Calculated properties

According to PBEsol, KSn2Br5 (I4/mcm) (remark: doubtful: it includes the strain energy of another functional's geometry) has an enthalpy of formation of -1.17 eV/atom.
According to r2SCAN, VO2 (Pnma) (remark: doubtful: it includes the strain energy of another functional's geometry) has an enthalpy of formation of -2.63 eV/atom. In experiments on VO2 (P21/c), the formation enthalpy is -716.1 kJ/mol, or -2.474 eV/atom (298 K).
At the LDA level, Cs2PdCuF6 (Fm-3m) shows an enthalpy of formation of -2.29 eV/atom.
According to rev-vdW-DF2, Pb4C3Ge (P3m1) has an enthalpy of formation of 1.26 eV/atom.
According to vdW-DF-cx, AuSe2NbO7 (Cmcm) has an enthalpy of formation of -1.11 eV/atom.
According to SevenNet-l3i5 (machine-learned potential), ZrSi7C8 (P3m1) has an enthalpy of formation of -0.16 eV/atom.
According to PBEsol, SnBiVTe4 (R3m) (remark: doubtful: it includes the strain energy of another functional's geometry) has an enthalpy of formation of -0.26 eV/atom.
According to PET-OMAD-S (machine-learned potential), Al2In2BiAs2Sb (Pmm2) has an enthalpy of formation of -0.12 eV/atom.
At the PBE+D3(BJ) level, CdSiN2 (P-6m2) shows an enthalpy of formation of 0.98 eV/atom.
At the PET-MAD-S 1.6 (machine-learned potential) level, SrPd2Sb2 (P4/nmm) shows an enthalpy of formation of -0.83 eV/atom.
At the PBEsol level, NbMnCoIn (F-43m) shows an enthalpy of formation of 0.00 eV/atom.
According to PBEsol, TiNbNO3 (P2_1) has an enthalpy of formation of -2.50 eV/atom.